First-principles data

r2SCAN on PBEsol geometries run on scandium monosilicide (#63), scandium atoms randomly occupying silicon lattice sites, c = 6.2/100 per lattice site, or 12% relative to Si sites only finished: DOS at EF = 0.61 states/(eV atom)
r2SCAN on PBEsol geometries run on a-Ir65C35, melt-and-quench method (remark: some light atoms bonded to each other; a learned potential made the glass) finished: density of states at the Fermi energy N(EF) = 0.54 states/(eV atom)
GGA-PBEsol run on nickel disilicide (#225), H atoms randomly occupying interstitial sites, concentration of 5.8 per 100 host sites finished: DOS at EF = 0.27 states/(eV atom)
r²SCAN run on metallic rhodium (#225), self-supporting film (orientation (111), thickness 0.66 nm), 3-layer slab finished: DOS at EF = 1.48 states/(eV atom)